Simulation summary

Within r2SCAN-D4//ωB97X-D3(BJ), the reactant complex of the gas-phase protolysis TiI4 + (CH3)2NNH2 → Ti(CH3N(CH3)NH)I3 + HI (singlet) (remark: not checked against measurements) is found to have an enthalpy at 298 K relative to the separated reactants of -47.4 kJ/mol.
Within PW6B95-D3(BJ)//ωB97X-D3(BJ), the reactant complex of the gas-phase reaction Hf(N(CH3)2)3Cp + Si(OH)(NH2)3 → Hf(OSi(NH2)3)(N(CH3)2)2Cp + HN(CH3)2 (singlet; second reactant: a molecular model of a silanol on nitride; surface modeled: silicon nitride) (remark: not checked against measurements) is found to have an enthalpy at 298 K relative to the separated reactants of -39.5 kJ/mol.
Within PBE0-D3(BJ)//ωB97X-D3(BJ), the HfI₄···Si(OH)(CH₃)(OSiH₃)₂ reactant complex leading to Hf(OSi(CH₃)(OSiH₃)₂)I3 and HI in the gas phase (singlet; second reactant: a molecular model of a silanol beside a methyl; surface modeled: a low-k organosilicate) (remark: not checked against measurements) is found to have an enthalpy at 298 K relative to the separated reactants of -75.9 kJ/mol.
the reactant complex of the gas-phase ligand exchange Pt(MeCp)(CH3)3 + AlH3 → PtH(CH3)3 + AlH2(MeCp) (singlet) was studied in r2SCAN-D4//ωB97X-D3(BJ) (remark: not checked against measurements), where its enthalpy at 298 K relative to the separated reactants equals -30.2 kJ/mol.
the product complex of the gas-phase silylation Rh(hfac)(CO)2 + SiH4 → Rh(SiH3)(CO)2 + Hhfac (singlet; Hhfac: hexafluoroacetylacetone (enol), hfac: hexafluoroacetylacetonate) was studied in PBE0-D3(BJ)//ωB97X-D3(BJ) (remark: not checked against measurements), where its enthalpy at 298 K relative to the separated reactants equals 24.1 kJ/mol.
Within PBE0-D3(BJ)//ωB97X-D3(BJ), the reactant complex of the gas-phase reaction Mo(MeCp)(CO)(NO) + cyclo[NHSiH2NHSiH2] → MoH(cyclo[NSiH2NHSiH2])(MeCp)(CO)(NO) (singlet; second reactant: a molecular model of a silazane ring of two Si; surface modeled: silicon nitride) (remark: not checked against measurements; a structure keeps a stray imaginary mode) is found to have an enthalpy at 298 K relative to the separated reactants of -176.6 kJ/mol.
Within PW6B95-D3(BJ)//ωB97X-D3(BJ), the reactant complex of the gas-phase reaction Ru(cyclo[CHCHCHCHN])(EtCp) + Si(OH)(OSiH3)3 → Ru(EtCp)(OH) + Si(OSiH3)3(cyclo[NCHCHCHCH]) (singlet; second reactant: a molecular model of a lone silanol; surface modeled: silica) (remark: not checked against measurements) is found to have an enthalpy at 298 K relative to the separated reactants of -59.3 kJ/mol.
Within ωB97M-V//ωB97X-D3(BJ), the reactant complex (RC) of MoOF₄(g) + cyclo[OSiH₂OSiH₂OSiH₂](g) → MoO(OSiH₂OSiH₂OSiH₂F)F₃(g) (singlet; second reactant: a molecular model of a siloxane ring of three Si; surface modeled: silica) (remark: not checked against measurements) is found to have an enthalpy at 298 K relative to the separated reactants of -55.8 kJ/mol.
the reactant complex of the gas-phase reaction Hf(CH3)2Cp2 + HOSiH2OSiH2OH → Hf(OSiH2OSiH2OH)(CH3)Cp2 + CH4 (singlet; second reactant: a molecular model of a pair of neighbouring silanols; surface modeled: silica) was studied in PBE0-D3(BJ)//ωB97X-D3(BJ) (remark: not checked against measurements), where its enthalpy at 298 K relative to the separated reactants equals -30.2 kJ/mol.
the pre-reactive complex for the oxidative addition reaction RhCl₃ + HCl → RhHCl₄ in the gas phase (singlet) was studied in PBE0-D3(BJ)//ωB97X-D3(BJ) (remark: not checked against measurements; a ground state's spin is unsure), where its enthalpy at 298 K relative to the separated reactants equals -47.3 kJ/mol.
the product complex of the gas-phase protolysis Mo(CH2CHCH2)Cp(CO)2 + CH3OH → Mo(CH3O)Cp(CO)2 + CH3CHCH2 (singlet) was studied in PW6B95-D3(BJ)//ωB97X-D3(BJ) (remark: not checked against measurements), where its enthalpy at 298 K relative to the separated reactants equals 9.4 kJ/mol.
Within PBE0-D3(BJ)//ωB97X-D3(BJ), the pre-reactive complex for the oxidative addition reaction Mo(CO)₅ + SiH₂Cl₂ → Mo(SiH₂Cl)Cl(CO)₅ in the gas phase (singlet) (remark: not checked against measurements) is found to have an enthalpy at 298 K relative to the separated reactants of -81.6 kJ/mol.
Within PBE0-D3(BJ)//ωB97X-D3(BJ), the reactant complex of the gas-phase reaction HfCpCl3 + Si(NH2)(OSiH3)3 → Hf(NHSi(OSiH3)3)Cl3 + CpH (singlet; second reactant: a molecular model of an amino group on oxide; surface modeled: silicon oxynitride) (remark: not checked against measurements) is found to have an enthalpy at 298 K relative to the separated reactants of -87.0 kJ/mol.
Within ωB97M-V//ωB97X-D3(BJ), the complex between the products MoOF₃ and SiF(OSiH₃)₃ of the gas-phase reaction of MoOF₄ with Si(OSiH₃)₃ (doublet; second reactant: a molecular model of an E′ centre, which is a threefold Si with an unpaired electron; surface modeled: silica) (remark: not checked against measurements) is found to have an enthalpy at 298 K relative to the separated reactants of -375.0 kJ/mol.
the reactant complex of the gas-phase abstraction Ru(C2H5)Cp(CO)2 + NH2 → Ru(CH3CH)Cp(CO)2 + NH3 (doublet) was studied in r2SCAN-D4//ωB97X-D3(BJ) (remark: not checked against measurements), where its enthalpy at 298 K relative to the separated reactants equals -10.8 kJ/mol.
Within PBE0-D3(BJ)//ωB97X-D3(BJ), the reactant complex of the gas-phase ligand exchange Ni(acac)2 + BH3 → NiH(acac) + BH2OC(CH3)(CHC(CH3)(O)) (triplet; acac: acetylacetonate) (remark: not checked against measurements; a ground state's spin is unsure) is found to have an enthalpy at 298 K relative to the separated reactants of -103.9 kJ/mol.
the reactant adduct in the vapor-phase protolysis step MoO₂Br₂ + N₂H₄ → MoO₂(NH₂NH)Br + HBr (singlet) was studied in r2SCAN-D4//ωB97X-D3(BJ) (remark: not checked against measurements), where its enthalpy at 298 K relative to the separated reactants equals -84.5 kJ/mol.
the reactant complex of the gas-phase reaction Al(CH3CH(CH3)O)(CH3)2 + SiF(OSiH3)3 → Al(CH3)2F + Si(OSiH3)3(OCH(CH3)2) (singlet; second reactant: a molecular model of a fluoride; surface modeled: silica) was studied in PBE0-D3(BJ)//ωB97X-D3(BJ) (remark: not checked against measurements), where its enthalpy at 298 K relative to the separated reactants equals -116.3 kJ/mol.
a reaction intermediate of Ga(CH₃)₃ + BH₃ → GaH(CH₃)₂ + BH₂CH₃ (ligand exchange, gas phase) (singlet, with both the old and the new bonds) was studied in r2SCAN-D4//ωB97X-D3(BJ) (remark: not checked against measurements), where its enthalpy at 298 K relative to the separated reactants equals -126.8 kJ/mol.
the reactant complex of the gas-phase protolysis MoO2Cl2 + H2O2 → MoO2(OOH)Cl + HCl (singlet) was studied in ωB97M-V//ωB97X-D3(BJ) (remark: not checked against measurements), where its enthalpy at 298 K relative to the separated reactants equals -36.0 kJ/mol.
the product complex for the gas-phase protonolysis reaction InCl₃ + HI → InCl₂I + HCl (singlet) was studied in ωB97M-V//ωB97X-D3(BJ) (remark: not checked against measurements), where its enthalpy at 298 K relative to the separated reactants equals -59.3 kJ/mol.
an intermediate of the gas-phase ligand exchange TiBr4 + BH3 → TiHBr3 + BH2Br (singlet, with both the old and the new bonds) was studied in PW6B95-D3(BJ)//ωB97X-D3(BJ) (remark: not checked against measurements), where its enthalpy at 298 K relative to the separated reactants equals -73.6 kJ/mol.
Within PW6B95-D3(BJ)//ωB97X-D3(BJ), the product complex of the gas-phase ligand exchange Cu(acac)2 + BH3 → CuH(acac) + BH2OC(CH3)(CHC(CH3)(O)) (doublet; acac: acetylacetonate) (remark: not checked against measurements) is found to have an enthalpy at 298 K relative to the separated reactants of -86.8 kJ/mol.
the pre-reaction complex of the gas-phase insertion AlCl₃ + SiF₂ → Al(SiClF₂)Cl₂ (singlet) was studied in PW6B95-D3(BJ)//ωB97X-D3(BJ) (remark: not checked against measurements), where its enthalpy at 298 K relative to the separated reactants equals -87.8 kJ/mol.